DFT results

Crystal	Space group	Case	Theory	Result
Fe4C	Pm-3m	O substituting for C, 25% O	BLYP	electronic density of states near the Fermi level (within about 0.4 eV) 1.013 states/eV per atom; spin polarisation in the vicinity of the Fermi level -55.45 %; net spin magnetic moment per cell 39.41 Bohr magnetons; largest local spin magnetic moment μ_spin 2.959 Bohr magnetons
Nb2W2CN3	Pm	Ti substituting for W (next to 2 C and 4 N), 1 in 6	PET-OMat-S (machine-learned potential)	substitutional energy -2.23 eV
Fe4Ni3PdB8	Cm	-	PBE	heat of formation -0.28 eV atom⁻¹
HfCoNiSi2	I-4m2	(100) surface, 5.6 Å film	PBE	electronic density of states near the Fermi level (within about 0.2 eV) 0.927 states/eV per atom; spin polarisation in the vicinity of the Fermi level -10.13 %; largest local spin magnetic moment μ_spin 0.369 Bohr magnetons